PET-MAD-S 1.6 (machine-learned potential) run on C3TaTi2 in Immm finished: ΔHf = -1.0 eV atom⁻¹
TPSS run on Pb2SSe in R3m, (11-20) facet, film thickness 8.4 Å (remark: doubtful: it includes the strain energy of another functional's geometry) finished: γ_surf = 0.3 J/m²
DFT-LDA run on Ti2C in R-3m finished: ΔHf = -0.7 eV atom⁻¹
PET-OMat-S (machine-learned potential) run on NbNiSi in F-43m, (110) surface, 9.9 Å film finished: γ_surf = 1.8 J/m²